| crystal | system | functional | remark | result |
|---|---|---|---|---|
| W(110)/a-Al₂O₃/W(110) stack with 6.2 extra O atoms per nm² | O atom (bonded to 4 Al at 1.77 to 2.22 Å; 5.4 Å into the amorphous Al2O3 from the electrode's outer plane) in a stack | LAK ΔSCF on r²SCAN geometries | atoms' shifts narrowly missed their lab check; one small model of the interface; the stack has a lower, rebuilt form; the oxide's binding energies are probably too high | EB(O 1s) relative to EF, calibrated to one measured peak 531.99 eV |
| 4H-SiC(0001), with one OH on each top Si atom | surface O atom (bonded to Si, and to Hf of the adsorbate; level with the adsorbate-free surface's top heavy atom) beside the adsorbed product of the step O-H* + Hf(NMe2)4 → O-Hf(NMe2)3* + HNMe2, coverage 1.02 per nm² | r²SCAN ΔSCF on r²SCAN+rVV10 geometries | its lab check passed, but had no case like this; an idealized termination; the product may have lower forms | BE(O 1s) relative to E_vac of the surface prior to adsorption (single-line experimental calibration) 534.86 eV |
| Mo(110)/a-Al₂O₃/Mo(110) stack with 6.2 extra O atoms per nm² | O atom (bonded to 3 Al at 1.76 to 1.87 Å; 2.7 Å from the defect's centre; 3.7 Å into the amorphous Al2O3 from the electrode's outer plane) at an O vacancy (1.2 Å outside the electrode's outer plane) in a stack | PBEsol ΔSCF on r²SCAN geometries | atoms' shifts narrowly missed their lab check; one small model of the interface; the stack has a lower, rebuilt form; the oxide's binding energies are probably too high | EB(O 1s) relative to EF, calibrated to one measured peak 531.67 eV |
| bare Ru(0001) slab | O atom (bonded to C, and to Ru of the surface) of intact adsorbed HCOOH, adsorbate coverage of 0.99 per nm² | PBEsol ΔSCF on r²SCAN+rVV10 geometries | at best metastable, as a reacted form is lower | EB(O 1s) (EF = 0, calibrated to one experimental line) 532.34 eV |
| hydroxylated α-Al₂O₃ (0001) facet with bridge-bonded OH at a surface concentration of 15.3/nm² | O atom (in C2H7OSi; bonded to H and Si; accepting an H bond from O, donating an H bond to O) of the adsorbed product of the step O-SiMe2(NMe2)* + H2O → O-SiMe2(OH)* + HNMe2 (earlier: SiMe2(NMe2)2 binds at O-H and loses NMe2 as HNMe2), adsorbate coverage of 0.73 per nm² | PBEsol ΔSCF on r²SCAN+rVV10 geometries | its lab check passed, but had no case like this; the product may have lower forms | BE(O 1s) relative to E_vac of the surface prior to adsorption (single-line experimental calibration) 536.11 eV; O 1s binding energy shift relative to the substrate peak 1.77 eV |
| OH-terminated α-cristobalite SiO₂(101) bearing 4.9 single Si–OH groups per square nanometer | surface O atom (bonded to Si, and to Al of the adsorbate; 0.3 Å below the adsorbate-free surface's top heavy atom) beside the adsorbed product of the step O-AlMe(OiPr)* + H → O-AlMe(OCMe2)* + H2 (earlier: AlMe2(OiPr) monomer binds at O-H and loses Me as CH4), adsorbate coverage of 0.61 per nm² | r²SCAN ΔSCF on r²SCAN+rVV10 geometries | its lab check passed, but had no case like this; the product may have lower forms | BE(O 1s) relative to E_vac of the surface prior to adsorption (single-line experimental calibration) 536.75 eV; O 1s binding energy shift relative to the substrate peak -1.22 eV; initial-state component of the O 1s binding energy shift with respect to the substrate line -1.13 eV; final-state relaxation term in BE(O 1s) − BE(substrate O 1s) -0.09 eV |
| TiN(111), with a full layer of O in the places of the next N, and H on one O in three | O atom (bonded to 3 Ti of the surface) of reacted OH (split into O (on Ti) and H2O (with OH from the slab, with no bond to the surface)), coverage 1.08 per nm² | RPBE ΔSCF on r²SCAN+rVV10 geometries | its lab check passed, but had no case like this; an idealized termination; other products may be lower | EB(O 1s) (EF = 0, calibrated to one experimental line) 529.97 eV |
| (0001)-oriented wurtzite-phase ZnO, surface-hydroxylated to 5.6 bridging OH groups/nm² | surface O atom (bonded to H and Zn, and to Ga of the adsorbate; donating an H bond to O; 0.5 Å above the adsorbate-free surface's top heavy atom) beside the adsorbed product of the step O-H* + GaEt3 → O-GaEt2* + C2H6, adsorbate coverage of 0.92 per nm² | HSE06 ΔSCF on r²SCAN+rVV10 geometries | its lab check passed, but had no case like this; the slab has an unscreened polarization field; the slab's own field lowers the top's lines by roughly 0.2 eV against the substrate's; the product may have lower forms | BE(O 1s) relative to E_vac of the surface prior to adsorption (single-line experimental calibration) 534.33 eV; O 1s binding energy shift relative to the substrate peak 1.22 eV |
| monoclinic HfO2(010) between TiN(001) electrodes | O atom (bonded to 2 Hf at 1.95 to 1.97 Å with an angle of 108°; 2.7 Å from the defect's centre; 4.3 Å into the monoclinic HfO2(010) from the electrode's outer plane) at interstitial O (2.1 Å into the monoclinic HfO2(010) from the electrode's outer plane) in a stack | LAK ΔSCF on r²SCAN geometries | atoms' shifts narrowly missed their lab check; one small model of the interface; the stack has a lower, rebuilt form; includes a wider rearrangement of the stack; atoms move off their sites; the oxide's binding energies are probably too high | EB(O 1s) relative to EF, calibrated to one measured peak 530.21 eV |
| bare amorphous InGaZnO4 | O atom (bonded to C, and to Zn of the surface) of intact adsorbed CO2, coverage 0.86 per nm² | HSE06 ΔSCF on r²SCAN+rVV10 geometries | its lab check passed, but had no case like this; one small patch, and a learned potential made the glass; a bond of the surface opens | BE(O 1s) relative to E_vac of the surface prior to adsorption (single-line experimental calibration) 538.00 eV; O 1s binding energy shift relative to the substrate peak 1.95 eV |
| (001)Ge/GeO₂ structure | mean line of the regular O atoms inside the amorphous GeO2 in a stack | HSE06 ΔSCF | one small model of the interface | Ge-VBM-referenced O 1s binding energy Eb with single-line calibration to experiment 531.34 eV |
| hydroxylated monoclinic HfO2(-111), with 2.3 terminal OH and 2.3 bridging OH per nm² | surface O atom (bonded to Hf, and to Zr of the adsorbate; accepting an H bond from N, accepting an H bond from O; level with the adsorbate-free surface's top heavy atom) beside reacted Zr(NMe2)4 (split into C6H18N3Zr (on Hf and O) and C2H7N (with H from the slab, with no bond to the surface)), coverage 0.76 per nm² | HSE06 ΔSCF on r²SCAN+rVV10 geometries | its lab check passed, but had no case like this; other products may be lower | BE(O 1s) relative to E_vac of the surface prior to adsorption (single-line experimental calibration) 534.92 eV; O 1s binding energy shift relative to the substrate peak -0.27 eV |